Calculated properties

aminated monoclinic HfO2(001), with 3.8 bridging NH2 and 3.8 bridging OH per nm², surface Hf atom (bonded to 5 O and N, and to O of the adsorbate; 1.1 Å below the adsorbate-free surface's top heavy atom) beside intact adsorbed O3, coverage 0.95 per nm²
functional: HSE06 ΔSCF on r2SCAN+rVV10 geometries
remark: its lab check passed, but had no case like this; the surface is metastable, as it has a lower form; at best metastable, as a reacted form is lower; a bond of the surface opens; less sure for a transition metal in a compound
Hf 4f7/2 BE shift from the substrate signal: -0.22 eV